DFT results

Crystal & Case & Theory & Remark & Quadrupole coupling C_Q of ¹⁷O [MHz] \\
\hline
InGaZnO$_4$ (amorphous) & O atom (bonded to 1 In, 1 Ga and 2 Zn; 3.23 Å from the defect) at interstitial H (charge -1; as a hydroxyl; nearest metals Zn at 2.3 Å, In at 2.4 Å, Zn at 2.4 Å, Zn at 2.5 Å and Zn at 2.8 Å) & LAK on r²SCAN geometries & such values missed their lab check; a learned potential made the glass; it may ionize in a larger cell; metals trap two of the electrons, and in HSE06 such forms are almost never as stable as charge +1; includes a lasting rearrangement of the glass & 2.57 \\